vacuum-separated HfO2 (110) slab containing 6 cation planes and constructed from the tetragonal structure (space group P42/nmc), Miller indices based on a 3.6 × 3.6 × 5.2 Å unit cell, in-plane lattice constants relaxed with symmetry imposed, areas taken before relaxation, unpassivated; LDA on r2SCAN+rVV10 geometries (remark: not checked against measurements; keeps its phase only while its symmetry is held); surface formation energy (mean of both faces) 2.07 J/m²; ΔE_tot w.r.t. the bulk P21/c phase 673.6 meV per cation; magnitude of the vacuum-level offset between the two faces 0.00 eV
M-phase (P21/c) ZrO2 (101) film with 3 layers of metal ions and vacuum on both sides, clean surface; LDA on r2SCAN+rVV10 geometries (remark: not checked against measurements; it may have no barrier to the lower form; only metastable); surface formation energy (mean of both faces) 2.10 J/m²; ΔE_tot w.r.t. the bulk P21/c phase 1810.6 meV per cation; magnitude of the vacuum-level offset between the two faces 0.01 eV
a free-standing (001) film of 8 cation layers cut from monoclinic (P21/c) Hf0.5Zr0.5O2, Hf and Zr in alternate planes, in-plane lattice relaxed, with areas as cut, bare; PBEsol on r2SCAN+rVV10 geometries (remark: not checked against measurements); surface formation energy (mean of both faces) 1.48 J/m²; ΔE_tot w.r.t. the bulk P21/c phase 307.9 meV per cation; parent bulk phase energy with the monoclinic (P21/c) bulk set to zero 0.1 meV per cation; magnitude of the vacuum-level offset between the two faces 0.17 eV
4-cation-layer brookite TiO2(010) slab in vacuum, 9.2 x 5.4 x 5.1 Å reference cell for hkl, uncovered surfaces; one-shot HSE06 on r2SCAN+rVV10 orbitals and geometries (remark: not checked against measurements); surface formation energy (mean of both faces) 0.90 J/m²
unsupported 6-cation-layer slab model of the rutile (P42/mnm) SnO2 (101) surface, 1 O removed per 27 Å² of each surface, with 2 F added in place of each; r2SCAN on r2SCAN+rVV10 geometries (remark: not checked against measurements); surface formation energy (mean of both faces, relative to the crystal and free HF and H2O at 0 K) 0.61 J/m²; energy relative to the bulk rutile (P42/mnm) phase and free HF and H2O at 0 K 173.1 meV per cation; E(products) − E(reactants) per O replaced by 2 F when the clean slab reacts with HF and liberates H2O -1.885 eV; magnitude of the vacuum-level offset between the two faces 0.00 eV
(10-10)-cut slab of B4 (wurtzite, P63mc) ZnO with 6 cationic layers and vacuum on both sides, (2×1) surface cell of 34 Å², 3 HF adsorbed per side; PBEsol on r2SCAN+rVV10 geometries (remark: not checked against measurements); surface formation energy (mean of both faces, relative to the crystal and free HF at 0 K) -0.70 J/m²; energy relative to bulk wurtzite (P63mc) and isolated HF at 0 K -122.1 meV per cation; [E(slab + n HF) − E(bare slab) − n E(HF)]/n -1.187 eV
WSi2(100) slab [I4/mmm], axes: 3.2 × 3.2 × 7.9 Å; optB88-vdW//rev-vdW-DF2 (remark: not checked against measurements); surface formation energy 2.66 J/m²
CuAl [C2/m], (310) surface, outer planes as cut: Cu/Cu/Al/Al at depths of 0.0/0.3/0.6/0.7 Å, axes: 12.1 × 4.1 × 6.9 Å; rev-vdW-DF2 (remark: not checked against measurements); surface formation energy (at mid-range chemical potentials) 1.61 J/m²; surface formation energy (Al-poor limit) 1.59 J/m²; surface formation energy (Al-rich limit) 1.62 J/m²
unsupported (100) thin film of β-phase (C2/m) Ga2O3 with a thickness of 6 cation layers, indices based on a 12.2 × 3.0 × 5.8 Å unit cell, 2×1 supercell, coverage of 4 HF per 35 Å² on each side; r2SCAN on r2SCAN+rVV10 geometries (remark: not checked against measurements); surface formation energy (mean of both faces, relative to the crystal and free HF at 0 K) -0.84 J/m²; energy relative to the bulk β (C2/m) phase and free HF at 0 K -154.1 meV per cation; [E(slab + n HF) − E(bare slab) − n E(HF)]/n -0.834 eV